{"compound": "Pt2ZnAl", "space_group": "P21", "method": "r2SCAN+rVV10", "formation energy [eV per atom]": -0.80}
{"compound": "WFeB₂", "space_group": "Pmc2₁", "method": "r²SCAN", "formation energy [eV per atom]": -0.26}